Compound & Space group & Theory & Colour CIELAB (L*) & Colour CIELAB (a*) & Colour CIELAB (b*) & Colour CIELAB (C*) \\
\hline
Zr$_2$Ir & No. 140 & r2SCAN & 79 & -3 & 4 & 5 \\
CuPtPSe2 & Cmc21 & r2SCAN & 75 & -2 & 6 & 6 \\